Calculated properties

* ordered In0.25Al0.75As (space group P-43m), vanadium substituting for Al, an ordered alloy: HSE06 hybrid DFT (remark: less sure for a partly filled d or f shell; this method missed its lab check) transition level above valence band (0/-1) 1.43 eV, transition level below conduction band (0/-1) 0.72 eV